| crystal | space group | functional | theoretical excess of the smallest direct bandgap over the fundamental bandgap at the DD-RSH-CAM level [eV] |
|---|---|---|---|
| CuBS2 | #33 | DD-RSH-CAM with spin-orbit coupling | 0.20 |
| CsGaTe2 | #15 | DD-RSH-CAM with spin-orbit coupling | 0.37 |
| gallium orthovanadate | #20 | DD-RSH-CAM with spin-orbit coupling | 0.15 |